{"formula": "Hf2ZrTiSe8", "sg": "P2/m", "case": "yttrium dopant on a hafnium site (Y_{Hf}), 1 in 6", "xc": "r2SCAN+D3(BJ)", "lattice constant a [Å]": 8.878, "lattice constant b [Å]": 3.738, "lattice constant c [Å]": 8.914, "mean distance from the doped site to its 6 nearest neighbours [Å]": 2.796, "change in volume per atom [%]": 0.393}
{"formula": "SrB2C2", "sg": "I4/mcm", "case": "(101) face, 8.9 Å film", "xc": "HISS", "ionization energy [eV]": 4.18}
{"formula": "SrZrO3 (SZO)", "sg": "C2/m", "case": "neutral zirconium vacancy (V_{Zr}), 40-atom cell", "xc": "MS-B86bl", "net spin moment of the cell [μB]": 4, "largest spin moment on one atom [μB]": 0.823}
{"formula": "Rh5Al", "sg": "Cmmm", "case": "(010) surface, 11.4 Å film", "xc": "DFT (PBEsol)", "density of states within about 0.2 eV of the Fermi level [states/eV per atom]": 1.180}
{"formula": "Sc2AsSb", "sg": "P4/mmm", "case": "(110) surface, 11.2 Å film", "xc": "DFT (PBEsol)", "density of states within about 0.2 eV of the Fermi level [states/eV per atom]": 0.114}
{"formula": "HgZn5Se3Te3", "sg": "Cm", "case": "bismuth dopant on a tellurium site (Bi_{Te}) (site 2 of 3), 1 in 9", "xc": "DFT (r2SCAN)", "lattice constant a [Å]": 15.73, "lattice constant b [Å]": 4.150, "lattice constant c [Å]": 10.19, "mean distance from the doped site to its 4 nearest neighbours [Å]": 2.666, "change in volume per atom [%]": 0.228}
{"formula": "Zr4NbCN4", "sg": "Cm", "case": "neutral C interstitial, 30-atom cell, from the pure elements", "xc": "r2SCAN+SOC", "remark": "doubtful: it includes the strain energy of another functional's geometry", "formation energy [eV]": 4.06}
{"formula": "Ca3Zn4", "sg": "Immm", "case": "(010) face, 4.4 Å film", "xc": "r2SCAN+rVV10", "density of states within about 0.2 eV of the Fermi level [states/eV per atom]": 0.668}
{"formula": "NbMo2Pt", "sg": "P42/mmc", "xc": "DFT (r2SCAN)", "density of states within about 0.4 eV of the Fermi level [states/eV per atom]": 1.079}
{"formula": "PH4I", "sg": "P4/nmm", "case": "tin dopant on a phosphorus site (Sn_{P}), 1 in 8", "xc": "revTPSS", "net spin moment of the cell [μB]": 1, "largest spin moment on one atom [μB]": 0.072}
{"formula": "LiFeN", "sg": "Pmn21", "case": "(100) face, 5.7 Å film", "xc": "N12", "work function [eV]": 3.14}
{"formula": "NbW3S6Se2", "sg": "Imm2", "case": "neutral sulfur vacancy (V_{S}) (next to 1 Nb and 2 W), 24-atom cell, from the pure elements", "xc": "rev-vdW-DF2", "remark": "doubtful: it includes the strain energy of another functional's geometry", "formation energy [eV]": 3.39}
{"formula": "TiFeCoSn", "sg": "F-43m", "case": "(110) surface, 8.5 Å film", "xc": "DFT (PBEsol)", "remark": "doubtful", "surface energy [J/m²]": 1.92}
{"formula": "Fe4Co2SiGe", "sg": "P-4m2", "xc": "DFT (PBEsol)", "volume [Å³ per atom]": 10.9}
{"formula": "AgPbAsS3", "sg": "P21/c", "case": "(001) face, 10.8 Å film", "xc": "hybrid DFT (HSE06)", "ionization energy [eV]": 5.94}
{"formula": "Zr4TaNb3N8", "sg": "Amm2", "case": "neutral nitrogen vacancy (V_{N}) (next to 1 Nb, 1 Ta and 4 Zr), 32-atom cell, from the pure elements", "xc": "optPBE-vdW", "remark": "doubtful: it includes the strain energy of another functional's geometry", "formation energy [eV]": 3.18}
{"formula": "RuRh2Pt", "sg": "P4mm", "case": "(110) face, 3.8 Å film", "xc": "DFT (LDA)", "remark": "doubtful: it includes the strain energy of another functional's geometry", "surface energy [J/m²]": 3.15}
{"formula": "CoPd2Al3", "sg": "P4/mmm", "xc": "DFT (PBEsol)", "volume [Å³ per atom]": 13.2}
{"formula": "Zr3IrNi2Zn3", "sg": "P-62m", "xc": "r2SCAN+rVV10", "density of states within about 0.4 eV of the Fermi level [states/eV per atom]": 0.662}
{"formula": "Sr3LaTaAl3O12", "sg": "Amm2", "case": "tin dopant on an aluminum site (Sn_{Al}) (site 2 of 2), 1 in 6", "xc": "DFT (r2SCAN)", "lattice constant a [Å]": 3.898, "lattice constant b [Å]": 10.99, "lattice constant c [Å]": 11.00, "mean distance from the doped site to its 6 nearest neighbours [Å]": 2.020, "change in volume per atom [%]": 2.661}
{"formula": "Au2Cu", "case": "(001)-oriented slab, about 11 Å thick", "xc": "DFT (PBEsol)", "remark": "doubtful", "work function [eV]": 5.12}
{"formula": "NbMoB2", "sg": "Amm2", "case": "tantalum dopant on a niobium site (Ta_{Nb}), 1 in 7", "xc": "DFT (LDA)", "density of states within about 0.4 eV of the Fermi level [states/eV per atom]": 0.380}
{"formula": "Nb2RuCo3", "sg": "P63/mmc", "xc": "r2SCAN+rVV10", "remark": "doubtful: it includes the strain energy of another functional's geometry", "formation energy [eV per atom]": -0.09}
{"formula": "Ba3ScZr2O9", "sg": "P-3m1", "case": "calcium dopant on a barium site (Ca_{Ba}) (site 2 of 2), 1 in 6", "xc": "DFT (r2SCAN)", "remark": "doubtful: the result may have an error that comes from the set-up or the analysis", "mean distance from the doped site to its 12 nearest neighbours [Å]": 2.917}
{"formula": "cotunnite-type manganese(II) fluoride", "case": "(010) face, 10.5 Å film", "xc": "DFT (r2SCAN)", "remark": "not the ground state", "magnetic moment [μB per atom]": 1.67}
{"formula": "Ti4Mo3", "sg": "Cm", "xc": "DFT (PBEsol)", "remark": "without LO-TO splitting", "highest zone-center phonon [cm⁻¹]": 264}
{"formula": "YScAl2N4", "sg": "R3m", "case": "(11-20) face, 7.8 Å film", "xc": "DFT (r2SCAN)", "ionization energy [eV]": 3.63}
{"formula": "ScAgS2", "sg": "P3m1", "xc": "DFT (PBEsol)", "volume [Å³ per atom]": 20.1}
{"formula": "infinite-layer CaCuO2", "case": "tantalum dopant on a calcium site (Ta_{Ca}), 1 in 8", "xc": "DFT (PBEsol)", "substitution energy [eV]": -0.23}
{"formula": "VAu3", "sg": "P63/mmc", "case": "(0001) face, 9.2 Å film", "xc": "DFT (r2SCAN)", "remark": "not the ground state", "work function [eV]": 4.71}
{"formula": "Si6CGe5", "sg": "C2", "xc": "DFT (r2SCAN)", "formation energy [eV per atom]": 0.10}
{"formula": "TaMo2S6", "sg": "Cm", "xc": "r2SCAN+D3(BJ)", "formation energy [eV per atom]": -1.14}